Within DD-r2SCAN, the point defect C_O in monoclinic hafnia (on the O site with 4 Hf neighbours at a mean 2.20 Å, net spin 1 μB at charge +1 and 0 μB at charge 0, in a metastable form at charge +1) (remark: one charge is never the lowest (negative U); such values missed their lab check) is found to have a vertical transition energy for radiative electron capture, initial charge state +1 of 2.00 eV and a vertical photoionisation energy for electron release from charge state 0 of 4.48 eV.